{"compound": "Ca2Au4SO7", "space_group": "C2", "system": "far pair", "method": "DFT-r2SCAN", "interaction energy of the pair (negative for attraction) [eV]": 0.052}
{"compound": "Pd2Si", "space_group": "Fm-3m", "system": "Ga substituting for Si, 1 in 8", "method": "DFT-PBEsol", "density of states within about 0.4 eV of the Fermi level [states/eV per atom]": 0.423}
{"compound": "Nb6VAl", "space_group": "Pm-3", "system": "Mo_V center, substitution level 1/4", "method": "rVV10", "density of states within about 0.4 eV of the Fermi level [states/eV per atom]": 1.009}
{"compound": "Hf2NbPd15Si3", "space_group": "Cmmm", "method": "DFT-PBEsol", "density of states within about 0.4 eV of the Fermi level [states/eV per atom]": 0.447, "energy of mixing from NbPd5Si and HfPd5Si in the P4/mmm structure [meV/atom]": 1.849}
{"compound": "LaYCo2(010)", "space_group": "Amm2", "system": "10.0 Å thick layer", "method": "PBEsol+DMFT", "largest lasting moment of a d shell in the paramagnet [μB]": 0.591, "largest instantaneous moment of a d shell [μB]": 1.556, "mass enhancement of the quasiparticles": 1.556}
{"compound": "1T-ZrTe2", "space_group": "P-3m1", "system": "Ta substituting for Zr, 1 in 9", "method": "PET-MAD-S 1.6 (machine-learned potential)", "remark": "doubtful: it includes the strain energy of another functional's geometry", "substitution energy [eV]": 2.19}
{"compound": "ScBi2InO6", "space_group": "R3", "method": "DFT-HSE06", "theoretical widest gap near the Fermi level [eV]": 4.306, "theoretical gap between filled and empty levels [eV]": 4.306}
{"compound": "Cd5STe4(010)", "space_group": "Cm", "system": "9.0 Å thick layer", "method": "r2SCAN+D4", "ionization energy [eV]": 5.65}
{"compound": "CSn3", "space_group": "Pmmn", "method": "PET-OMat-S (machine-learned potential)", "energy of formation [eV/atom]": 0.57}
{"compound": "Zn3Al2Se6", "space_group": "R3", "method": "r2SCAN+D4", "remark": "doubtful: it includes the strain energy of another functional's geometry", "energy of formation [eV/atom]": -0.91}
{"compound": "RhNiCuZn", "space_group": "F-43m", "system": "Mn_Cu center, substitution level 1/8", "method": "DFT-r2SCAN", "density of states within about 0.4 eV of the Fermi level [states/eV per atom]": 0.826, "spin polarisation near the Fermi level [%]": -35.26, "net spin moment of the cell [μB]": 8.969, "largest spin moment on one atom [μB]": 3.766}
{"compound": "Tl2AlGaSe4", "space_group": "I-42m", "method": "BLYP", "hole mass (harmonic mean over directions) [m_e]": 0.828, "highest zone-centre vibration of the computed cell [cm⁻¹]": 339.7}
{"compound": "CrAlF6", "space_group": "R-3", "system": "neutral v_Al center, supercell of 32 atoms", "method": "r2SCAN+rVV10", "net spin moment of the cell [μB]": 9, "largest spin moment on one atom [μB]": 2.543}
{"compound": "ZrSnS4(100)", "space_group": "P21", "system": "6.2 Å thick layer", "method": "DFT-r2SCAN", "ionization energy [eV]": 6.95}
{"compound": "Ca2Zn7In", "space_group": "C222", "system": "Cu substituting for Zn (site 3 of 5), 1 in 21", "method": "DFT-HSE06", "remark": "doubtful: it includes the strain energy of another functional's geometry", "substitution energy [eV]": 0.25}
{"compound": "CaAu2Al", "space_group": "Pnma", "system": "In substituting for Al, 1 in 8", "method": "DFT-PBEsol", "density of states within about 0.4 eV of the Fermi level [states/eV per atom]": 0.354}
{"compound": "HfTa3C2As2", "space_group": "P3m1", "system": "neutral v_C center (next to 6 Ta), 32-atom cell, chemical potentials of the pure elements", "method": "r2SCAN+SOC", "defect formation energy [eV]": 2.12}
{"compound": "magnesium telluride", "space_group": "Imm2", "system": "neutral He_i center, biaxially strained by +0.5% in the (110) plane, supercell of 32 atoms, magnesium-rich", "method": "PBEsol+D3(BJ)", "remark": "doubtful: it includes the strain energy of another functional's geometry", "defect formation energy [eV]": 0.26}
{"compound": "CaNi2In2", "space_group": "C2/m", "method": "MS-PBEl", "remark": "doubtful: it includes the strain energy of another functional's geometry", "energy of formation [eV/atom]": -0.25}
{"compound": "Fe6Co3Pt2Ni", "space_group": "P4mm", "method": "SevenNet-0 (machine-learned potential)", "shear modulus (Hill average) [GPa]": 58.50, "Young's modulus (Hill average) [GPa]": 152.6, "elastic constant C11 [GPa]": 197.8, "elastic constant C12 [GPa]": 81.59, "elastic constant C13 [GPa]": 107.0, "elastic constant C33 [GPa]": 181.4}
{"compound": "La6Bi3SbTe2", "space_group": "C2/m", "system": "neutral v_Te center, 36-atom cell, chemical potentials of the pure elements", "method": "PET-OMAD-S (machine-learned potential)", "defect formation energy [eV]": 3.14}
{"compound": "Au2In2SnBi", "space_group": "R3m", "system": "neutral Sn_Bi center, 24-atom cell, chemical potentials of the pure elements", "method": "DFT-HSE06", "remark": "doubtful: it includes the strain energy of another functional's geometry", "defect formation energy [eV]": -0.16}
{"compound": "Ca3Mg2In3(010)", "space_group": "Immm", "system": "7.4 Å thick layer", "method": "DFT-r2SCAN", "surface energy [J/m2]": 0.66}
{"compound": "cesium dibromoiodate(I)", "space_group": "R-3m", "method": "WC", "remark": "doubtful: it includes the strain energy of another functional's geometry", "energy of formation [eV/atom]": -1.15}
{"compound": "Zr5CdPb3", "space_group": "P63/mcm", "method": "PET-MAD-S 1.6 (machine-learned potential)", "energy of formation [eV/atom]": -0.37}
{"compound": "TiWSi", "space_group": "Pnma", "system": "neutral v_Ti center, 24-atom cell, chemical potentials of the pure elements", "method": "DFT-r2SCAN", "defect formation energy [eV]": 3.75}
{"compound": "Hf5Sn3", "space_group": "P63/mcm", "system": "neutral Sn interstitial, 32-atom cell", "method": "DFT (LDA)", "density of states within about 0.4 eV of the Fermi level [states/eV per atom]": 0.548}
{"compound": "SrZnSi", "space_group": "P63/mmc", "system": "(11-20) surface, 8.5 Å film", "method": "optB86b-vdW", "ionization energy [eV]": 3.67}
{"compound": "MgLi2SiSe4", "space_group": "I-42m", "method": "DFT (LDA)", "hole mass (harmonic mean over directions) [m_e]": 1.221}
{"compound": "BaAu2GaAl(100)", "space_group": "I-4m2", "system": "4.5 Å thick layer", "method": "PET-OMAD-S (machine-learned potential)", "surface energy [J/m2]": 0.83}
{"compound": "TaNi5", "space_group": "Cmmm", "system": "Sc_Ta center, substitution level 1/6", "method": "DFT-HSE06", "density of states within about 0.4 eV of the Fermi level [states/eV per atom]": 0.492}
{"compound": "ScZrN2", "space_group": "R-3m", "system": "O_N center, substitution level 1/14", "method": "DFT-HSE06", "substitution energy [eV]": -1.72}